Formula, System, Method, Remark, Result
"slab model of the monoclinic ZrO₂ (111) surface (P21/c, free-standing, 6 cation layers)", "unpassivated, 1 Ge on Zr sites per 49 Å² surface cell, dopants in the subsurface cation layer", r²SCAN on r²SCAN+rVV10 geometries, not checked against measurements, solution energy (taking up rutile GeO2 and giving off monoclinic ZrO2) 0.707 eV per Ge; change on doping in the vacuum-level step (face near the dopants minus far face) 0.13 eV
"slab model of the monoclinic Hf₀.₅Zr₀.₅O₂ (111) surface (P21/c, free-standing, 6 cation layers)", "Hf and Zr in alternate planes, bare, doped with 1 Ge for Hf per 49 Å² cell, dopants in the outermost cation layer", r²SCAN+rVV10, not checked against measurements; includes a lasting rearrangement of the host, solution energy (taking up rutile GeO2 and giving off monoclinic HfO2) 0.220 eV per Ge; change on doping in the vacuum-level step (face near the dopants minus far face) 0.39 eV
"substrate-free TiO₂ film (tetragonal rutile, P42/mnm) with (110) orientation and 6 layers of cations", "2×1 lateral cell (38 Å²), no adsorbates, 1 substitutional Ge at Ti sites, dopants in cation layer 1 from the surface", PBEsol on r²SCAN+rVV10 geometries, not checked against measurements, solution energy (taking up rutile GeO2 and giving off rutile TiO2) 0.215 eV per Ge; change on doping in the vacuum-level step (face near the dopants minus far face) 0.02 eV